DFT results

According to OFR2, Cd substituting for Co in Co2ZrSi2 (I4/mmm) (25% Cd) has a near-Fermi-level density of states (DOS, window half-width ≈ 0.4 eV) of 0.599 states/eV per atom.
At the PBEsol level, the CaRhSb2 (100) surface (P4/nmm) (8.6 Å film) shows a work function Φ of 3.84 eV.
At the r²SCAN+rVV10 level, O8Pb3Sr5 (Imm2) (remark: doubtful: the cell and its end members may not have kept one structure) shows a mixing enthalpy with respect to Pbcm PbO and Pbcm SrO of 27.05 meV per atom.
At the r²SCAN level, an ultrathin sheet of Pb8S4Se3Te (remark: doubtful) shows an electron affinity of 2.74 eV.